{"formula": "ordered Cd0.5Zn0.5S", "sg": "Pmc2_1", "case": "(010) slab, 6.9 Å slab", "xc": "DFT (PBEsol)", "calculated energy gap [eV]": 1.97}